[GGA-PBEsol] α-cristobalite SiO2(101) with 4.9 single silanols per nm², band of the O-H stretch of hydrogen-bonded OH bonded to Si (one mode per cell) at the reacting site before the step B-O-H* + Hf(NMe2)4 → B-O-Hf(NMe2)3* + HNMe2 (earlier: BCl3 binds at O-H and loses Cl as HCl, then H2O replaces the grafted group's Cl with OH, releasing HCl (twice)), 1.6 nm² cell (remark: such values missed their lab check in r2SCAN+rVV10): harmonic vibrational wavenumber ν̃ = 3383 1/cm